Cu2ZnGeSe2S2 (space group C2)
functional: phonons at Γ and the response to a field (r2SCAN)
static permittivity entered in the AMSET transport calculation: 12.1
effective polar optical phonon energy ħω_po: 31 meV

CuBe2GaTe4 (space group I-42m)
functional: phonons at Γ and the response to a field (r2SCAN+rVV10)
static permittivity entered in the AMSET transport calculation: 10.2
effective polar optical phonon energy ħω_po: 34 meV

tetragonal Al2SiTe (space group I-42d), temperature: 600, carriers: electrons, doping: 19
functional: phonons at Γ and the response to a field (r2SCAN+rVV10)
static permittivity entered in the AMSET transport calculation: 11.9
effective polar optical phonon energy ħω_po: 38 meV

orthorhombic BeSiN2
functional: phonons at Γ and the response to a field (r2SCAN)
static permittivity entered in the AMSET transport calculation: 8.5
effective polar optical phonon energy ħω_po: 126 meV

tetragonal Zn2SiS4 (space group I-42m)
functional: phonons at Γ and the response to a field (r2SCAN)
static permittivity entered in the AMSET transport calculation: 8.0
effective polar optical phonon energy ħω_po: 37 meV

monoclinic GaAgTeSe (space group Cc)
functional: phonons at Γ and the response to a field (r2SCAN+rVV10)
static permittivity entered in the AMSET transport calculation: 11.4
effective polar optical phonon energy ħω_po: 24 meV

trigonal Mg3Sb2 (magnesium antimonide) (space group P-3m1), temperature: 900, bands: hse06, carriers: holes, doping: 19
functional: phonons at Γ and the response to a field (r2SCAN+rVV10)
static permittivity entered in the AMSET transport calculation: 25.2
effective polar optical phonon energy ħω_po: 26 meV

wurtzite-derived orthorhombic SnZnN2 (space group Pna2_1)
functional: phonons at Γ and the response to a field (r2SCAN)
static permittivity entered in the AMSET transport calculation: 12.6
effective polar optical phonon energy ħω_po: 72 meV

tetragonal AgHg2AlTe4 (silver mercury aluminum telluride) (space group I-42m)
functional: phonons at Γ and the response to a field (r2SCAN+rVV10)
static permittivity entered in the AMSET transport calculation: 17.2
effective polar optical phonon energy ħω_po: 10 meV

monoclinic HgZn2Se3 (mercury zinc selenide) (space group Cc)
functional: phonons at Γ and the response to a field (r2SCAN+rVV10)
static permittivity entered in the AMSET transport calculation: 12.9
effective polar optical phonon energy ħω_po: 19 meV

Li3P (space group P63/mmc)
functional: phonons at Γ and the response to a field (r2SCAN+rVV10)
static permittivity entered in the AMSET transport calculation: 10.8
effective polar optical phonon energy ħω_po: 50 meV

Mg2HgZnSe4 (space group I-42m)
functional: phonons at Γ and the response to a field (r2SCAN+rVV10)
static permittivity entered in the AMSET transport calculation: 10.0
effective polar optical phonon energy ħω_po: 21 meV

cubic ordered Mg0.75Zn0.25O (space group Pm-3m)
functional: phonons at Γ and the response to a field (r2SCAN+rVV10)
static permittivity entered in the AMSET transport calculation: 12.0
effective polar optical phonon energy ħω_po: 81 meV

chalcopyrite ZnSiP2
functional: phonons at Γ and the response to a field (r2SCAN)
static permittivity entered in the AMSET transport calculation: 11.2
effective polar optical phonon energy ħω_po: 50 meV

MgCdZn2Te4 (space group I-42m)
functional: phonons at Γ and the response to a field (r2SCAN+rVV10)
static permittivity entered in the AMSET transport calculation: 9.6
effective polar optical phonon energy ħω_po: 25 meV

HgAlSbTe (space group R3m)
functional: phonons at Γ and the response to a field (r2SCAN+rVV10)
static permittivity entered in the AMSET transport calculation: 16.3
effective polar optical phonon energy ħω_po: 11 meV

Zn2GeSiN4 (space group P21)
functional: phonons at Γ and the response to a field (r2SCAN)
static permittivity entered in the AMSET transport calculation: 9.7
effective polar optical phonon energy ħω_po: 84 meV

perovskite BiSrO3, temperature: 300, bands: hse06, carriers: holes, doping: 19
functional: phonons at Γ and the response to a field (r2SCAN)
static permittivity entered in the AMSET transport calculation: 30.6
effective polar optical phonon energy ħω_po: 44 meV